Simulation summary

CaIrO3-type magnesium metagermanate, +2.25% [010] uniaxial strain by DFT-r2SCAN → energy relative to the unstrained cell 4.709 meV/atom, uniaxial stress, positive in tension 7.358 GPa
Na₂GeBr₂Cl₂ in Cmmm, ε = +3% along [010], all other strain components zero by DFT-r2SCAN → energy relative to the unstrained cell 2.531 meV/atom, uniaxial stress, positive in tension 0.958 GPa
hafnium zirconium tin selenide (HfZrSnSe₆) in P312, biaxial ε_∥ = -0.5%, (0001) plane by r2SCAN+D3(BJ) → energy relative to the unstrained cell 0.531 meV/atom, mean in-plane stress, positive in tension -0.666 GPa
BaB₂HfO₆ in R3̄, +2% [112̄0] uniaxial strain by MACE-MPA-0+D3(BJ) (machine-learned potential) → energy relative to the unstrained cell 2.753 meV/atom, uniaxial stress, positive in tension 3.404 GPa